Simulation summary

| Formula | Symmetry | System | Method | Remark | Highest zone-center phonon frequency [cm⁻¹] |
|---|---|---|---|---|---|
| Cu4SiGeS6 | Cm | - | DFT-PBEsol | without LO-TO splitting | 522 |
| ScZrN2 | P4/mmm | uniaxial strain ∥ [110]: -1.5%, transverse dimensions constant | HISS | without LO-TO splitting | 577 |
| Ta3MoN2 | P3m1 | - | DFT-PBEsol | without LO-TO splitting | 565 |
| Mg4AuTl | I422 | - | DFT-HSE06 | without LO-TO splitting | 250 |
| Hf2TiSnC4 | P3m1 | - | MACE-MPA-0+D3(BJ) (machine-learned potential) | without LO-TO splitting | 596 |
| GeSe2 | I4/mcm | on the lattice of PbSe2 | DFT-PBEsol | doubtful: differences from other cells or methods may come from unequal k-meshes, smearings or other settings; without LO-TO splitting | 227 |
| Ti2MoZn | Fm-3m | - | PET-OMat-S (machine-learned potential) | without LO-TO splitting | 235 |
| CdScS2 | R-3m | lattice fixed to that of MgScS2 | DFT-r2SCAN | without LO-TO splitting | 325 |